Calculated properties

When Ge substituting for Sb in Cu2Sb (space group P4/nmm) (1 in 8) is calculated with PBE, the density of states N(E) averaged over approximately E_F ± 0.4 eV is 0.311 states/eV per atom. When neutral antisite B on the Ru sublattice (B_Ru) in orthorhombic RuB2 (space group No. 59) (simulation box of 24 atoms) is calculated with r2SCAN, the density of states N(E) averaged over approximately E_F ± 0.4 eV is 0.218 states/eV per atom. We ran PBEsol on a substitutional Sb impurity at the Ta site (Sb_Ta) in hexagonal TaWS4 (space group No. 187) (1 of 4 replaced) (remark: doubtful) and found that its density of states N(E) averaged over approximately E_F ± 0.4 eV is 0.217 states/eV per atom. When Sb substituting for Se (next to 2 Pt and 1 Zr) in a sheet of ZrPt2Se3Te3 (16.7% Sb) is calculated with LDA, the density of states N(E) averaged over approximately E_F ± 0.4 eV is 0.240 states/eV per atom.